DFT results

VHfS2Se2, sheet, -1% uniaxial strain along a shortest lattice vector | DFT-PBEsol | computed band gap 0.00 eV
HfGe2SiO8 (space group Pm), -1.6% biaxial strain in the (001) plane | r2SCAN+rVV10 (remark: doubtful: it includes the strain energy of another functional's geometry) | strain-induced change in total energy 3.400 meV/atom
trigonal ordered Mg0.25Zn0.75O (space group P3m1), (0001) in-plane biaxial strain of -1% | DFT (LDA) | volume 11.5 Å3/atom
orthorhombic Li2HOCl (space group Pnma), (001)-plane biaxial strain: +2.4%, cell clamped out of plane | r2SCAN+D3(BJ) | computed band gap 5.73 eV